{"formula": "film of Ta2B(101) on Tl2BeF4(001)", "xc": "r²SCAN+rVV10", "remark": "this method failed a lab check: work of separation", "work of separation [J/m2]": 1.58}
{"formula": "film of YTaO4(11-1) on CaO(100)", "xc": "r²SCAN+rVV10", "work of separation [J/m2]": 1.17, "minimum distance across the interface d_min [Å]": 2.01, "interface dipole potential [eV]": 2.36}
{"formula": "film of Nb(110) on Hf2Te(001)", "xc": "r²SCAN+rVV10", "work of separation [J/m2]": 2.35, "minimum distance across the interface d_min [Å]": 2.66, "work function difference (Nb minus Hf2Te) [eV]": 1.20}
{"formula": "film of LaRu2(100) on Cu(100), fit 2", "xc": "r²SCAN+rVV10", "work of separation [J/m2]": 3.03, "minimum distance across the interface d_min [Å]": 2.50, "work function difference (LaRu2 minus Cu) [eV]": -0.871}
{"formula": "film of Mg2Si(111) on WSe2(0001)", "xc": "r²SCAN+rVV10", "work of separation [J/m2]": 0.431, "minimum distance across the interface d_min [Å]": 2.81, "interface dipole potential [eV]": -0.887}
{"formula": "film of SrSn(010) on Ti2AlC(0001)", "xc": "r²SCAN+rVV10", "work of separation [J/m2]": 1.72, "minimum distance across the interface d_min [Å]": 2.97, "work function difference (SrSn minus Ti2AlC) [eV]": -2.66}
{"formula": "film of TaB2(10-11) on YF3(010)", "xc": "r²SCAN+rVV10", "remark": "this method failed a lab check: work of separation", "work of separation [J/m2]": 0.620}
{"formula": "Pd(001) on WC-ended W2C(110) (ζ-Fe2N structure)", "xc": "r²SCAN+rVV10", "work of separation [J/m2]": 4.18, "work of adhesion Wad (at most 2γ_metal) [J/m2]": 4.18, "contact angle (CA) [°]": 5.83, "interfacial spacing d [Å]": 1.57}
{"formula": "film of Te(10-10) on OsSb2(010)", "xc": "r²SCAN+rVV10", "work of separation [J/m2]": 0.884, "minimum distance across the interface d_min [Å]": 2.60, "interface dipole potential [eV]": -0.205}
{"formula": "film of Ti(0001) on YOF(0001), fit 2", "xc": "r²SCAN+rVV10", "remark": "this method failed a lab check: work of separation", "work of separation [J/m2]": 0.915}
{"formula": "P-3m1 CaCd2Sb2(10-11) on I41/a ZrGeO4(103)", "xc": "r²SCAN+rVV10", "work of separation [J/m2]": 1.67, "minimum distance across the interface d_min [Å]": 2.18, "interface dipole potential [eV]": -1.79}
{"formula": "P-1 HfZrO4(001) [baddeleyite (001)] on P21/c TaON(100)", "xc": "r²SCAN+rVV10", "work of separation [J/m2]": 2.64, "minimum distance across the interface d_min [Å]": 2.03, "interface dipole potential [eV]": -0.852}
{"formula": "film of PtCoO2(01-12) on Ta2B(101)", "xc": "r²SCAN+rVV10", "work of separation [J/m2]": 3.63, "minimum distance across the interface d_min [Å]": 1.96, "work function difference (PtCoO2 minus Ta2B) [eV]": 1.32}
{"formula": "film of YPd3(100) on Au(100), fit 2", "xc": "r²SCAN+rVV10", "work of separation [J/m2]": 3.50, "minimum distance across the interface d_min [Å]": 2.92, "work function difference (YPd3 minus Au) [eV]": -1.58}
{"formula": "film of AlTi4N3(0001) on WC(11-20)", "xc": "r²SCAN+rVV10", "work of separation [J/m2]": 6.21, "minimum distance across the interface d_min [Å]": 2.31, "work function difference (AlTi4N3 minus WC) [eV]": 0.160}
{"formula": "film of Sn(110) on PtSn2(111)", "xc": "r²SCAN+rVV10", "work of separation [J/m2]": 1.07, "minimum distance across the interface d_min [Å]": 2.82, "work function difference (Sn minus PtSn2) [eV]": 0.115}
{"formula": "film of cubic TaN(100) on LuMg(110)", "xc": "r²SCAN+rVV10", "work of separation [J/m2]": 2.81, "minimum distance across the interface d_min [Å]": 2.23, "work function difference (TaN minus LuMg) [eV]": -0.859}
{"formula": "film of Ni2Si(001) on Au(111), fit 2", "xc": "r²SCAN+rVV10", "work of separation [J/m2]": 2.84, "minimum distance across the interface d_min [Å]": 2.41, "work function difference (Ni2Si minus Au) [eV]": -0.298}
{"formula": "film of In(101) on ZrRh3(100), fit 2", "xc": "r²SCAN+rVV10", "work of separation [J/m2]": 3.54, "minimum distance across the interface d_min [Å]": 2.63, "work function difference (In minus ZrRh3) [eV]": -0.757}
{"formula": "film of Ir3Si(001) on ferroelectric orthorhombic ZrO2(100)", "xc": "r²SCAN+rVV10", "remark": "this method failed a lab check: work of separation", "work of separation [J/m2]": 1.79}
{"formula": "film of ThOS(001) on MoSe2(0001)", "xc": "r²SCAN+rVV10", "work of separation [J/m2]": 0.313, "minimum distance across the interface d_min [Å]": 3.58, "interface dipole potential [eV]": -0.0314}
{"formula": "film of Sb2S3(100) on Sb2AsS2(20-1)", "xc": "r²SCAN+rVV10", "work of separation [J/m2]": 0.340, "minimum distance across the interface d_min [Å]": 3.09, "interface dipole potential [eV]": 0.0685}
{"formula": "film of Rh(111) on hexagonal MoS2(0001)", "xc": "r²SCAN+rVV10", "remark": "this method failed a lab check: work of separation", "work of separation [J/m2]": 1.61}
{"formula": "I41md NbP(101) on Cmcm BaPd(010)", "xc": "r²SCAN+rVV10", "work of separation [J/m2]": 1.88, "minimum distance across the interface d_min [Å]": 2.37, "work function difference (NbP minus BaPd) [eV]": 3.26}
{"formula": "Im-3m Na(100) on Pm-3m PaIr3(100)", "xc": "r²SCAN+rVV10", "work of separation [J/m2]": 2.03, "minimum distance across the interface d_min [Å]": 2.88, "work function difference (Na minus PaIr3) [eV]": -2.51}
{"formula": "film of rhombohedral Ga2O3(01-12) on Mg2SiO4(010)", "xc": "r²SCAN+rVV10", "work of separation [J/m2]": 2.06, "minimum distance across the interface d_min [Å]": 1.82, "interface dipole potential [eV]": -0.0589}
{"formula": "film of TiN(100) on Ir(100)", "xc": "r²SCAN+rVV10", "work of separation [J/m2]": 3.23, "minimum distance across the interface d_min [Å]": 2.15, "work function difference (TiN minus Ir) [eV]": -2.91}
{"formula": "I4/mmm In(101) on Pm-3m FeRh(110), fit 3", "xc": "r²SCAN+rVV10", "work of separation [J/m2]": 2.35, "minimum distance across the interface d_min [Å]": 2.61, "work function difference (In minus FeRh) [eV]": -0.969}
{"formula": "film of YSb(100) on InGaP2(100) [zincblende (110)]", "xc": "r²SCAN+rVV10", "remark": "this method failed a lab check: work of separation", "work of separation [J/m2]": 0.645}
{"formula": "Ni(001)/Si-terminated La2SiO5(010)", "xc": "r²SCAN+rVV10", "remark": "this method failed a lab check: a work of adhesion's change between two substrates", "work of separation [J/m2]": 1.21, "work of adhesion Wad (at most 2γ_metal) [J/m2]": 1.21, "contact angle (CA) [°]": 126}
{"formula": "film of SrZnO2(001) on BAs(111)B", "xc": "r²SCAN+rVV10", "work of separation [J/m2]": 2.05, "minimum distance across the interface d_min [Å]": 1.36, "interface dipole potential [eV]": -2.48}
{"formula": "film of Sr3V2O8(0001) on CaS(100)", "xc": "r²SCAN+rVV10", "work of separation [J/m2]": 0.569, "minimum distance across the interface d_min [Å]": 2.50, "interface dipole potential [eV]": -1.85}